First-principles data

PBEsol (partly with r2SCAN force constants) + T-matrix and Boltzmann transport gives a Ni-on-Al substitution (NiAl) in alpha-aluminum(III) oxide (R-3c) (defect density 1e20 cm-3, -1 charge state, 2 unpaired spins, electron-phonon scattering not included) (remark: the same calculation in r2SCAN missed its lab check on dopants that give free carriers; the defect's scattering is probably a little low; leaves out scattering by the defect's spin or reorientation) a phonon thermal conductivity normal to the c-axis at room temperature of 31.1 W/(m K) and a c-axis lattice thermal conductivity κL at room temperature of 31.2 W/(m K).
r2SCAN + T-matrix and Boltzmann transport predicts that Ta on C's site in 3C-SiC (F-43m) (charge +3, Ta relaxed off the site, like an interstitial beside a vacancy, no free-carrier scattering) (remark: this method missed its lab check on dopants that give free carriers; the defect's scattering is probably a little low; may not be converged in the phonon mesh; rough, as it's largely extrapolated to long waves) has a κ_lat(300 K) at a defect concentration of 1×10²¹ cm⁻³ of 34.0 W/(m K).
PBEsol (partly with r2SCAN force constants) + T-matrix and Boltzmann transport predicts that a Ru-on-Al substitution (RuAl) in wurtzite aluminium nitride (P63mc) (defects of charge +1, no scattering by free electrons or holes, mean over crystal directions) (remark: the same calculation in r2SCAN missed its lab check on dopants that give free carriers; the defect's scattering is probably a little low; from a small supercell, whose images affect the defect strongly) has a phonon thermal conductivity at room temperature and a defect density of 1 × 10¹⁷ cm⁻³ of 311 W/(m K), a κ_lat(300 K) at a defect concentration of 1×10¹⁸ cm⁻³ of 298 W/(m K), a lattice thermal conductivity κl (300 K, 1e19 defects/cm³) of 239 W/(m K), a lattice thermal conductivity (LTC) with 1 × 10^20 defects/cm^3 at room temperature of 117 W/(m K) and a κ_lat(300 K) at a defect concentration of 1×10²¹ cm⁻³ of 34.8 W/(m K).
HSE06 (partly with r2SCAN force constants) + T-matrix and Boltzmann transport predicts that In on C's site in C (Fd-3m) (charge -1, no free-carrier scattering) (remark: the same calculation in r2SCAN missed its lab check on dopants that give free carriers; from a small supercell, whose images affect the defect strongly) has a phonon thermal conductivity at room temperature and a defect density of 1 × 10¹⁷ cm⁻³ of 2570 W/(m K), a κ_lat(300 K) at a defect concentration of 1×10¹⁸ cm⁻³ of 2370 W/(m K), a lattice thermal conductivity κl (300 K, 1e19 defects/cm³) of 1580 W/(m K) and a lattice thermal conductivity (LTC) with 1 × 10^20 defects/cm^3 at room temperature of 506 W/(m K).